{"formula": "Al2BeY2O7", "sg": "P-42_1m", "xc": "DFT-r2SCAN", "shear modulus μ [GPa]": 72, "Young's modulus [GPa]": 184}
{"formula": "In3Pd2Co", "sg": "P-3m1", "xc": "DFT-PBEsol", "shear modulus μ [GPa]": 27, "Young's modulus [GPa]": 77}
{"formula": "Cu2Rh2Mn4N", "sg": "I4/mmm", "xc": "DFT-r2SCAN", "shear modulus μ [GPa]": 74, "Young's modulus [GPa]": 192}
{"formula": "Ni8Mn7TaSb8", "sg": "F-43m", "xc": "DFT-r2SCAN", "shear modulus μ [GPa]": 61, "Young's modulus [GPa]": 155}
{"formula": "CoFe3Nd2Si4", "sg": "P4/nmm", "xc": "DFT-r2SCAN", "shear modulus μ [GPa]": 72, "Young's modulus [GPa]": 180}
{"formula": "AuPaTh2As2", "sg": "P-3m1", "case": "treated as non-magnetic", "xc": "r2SCAN+rVV10", "shear modulus μ [GPa]": 40, "Young's modulus [GPa]": 107}
{"formula": "Co2Fe2VO10P", "sg": "C2", "xc": "r2SCAN+U", "shear modulus μ [GPa]": 62, "Young's modulus [GPa]": 161}
{"formula": "Sn4Zn3Ir2Sc4", "sg": "P-43m", "xc": "r2SCAN+rVV10", "shear modulus μ [GPa]": 42, "Young's modulus [GPa]": 112}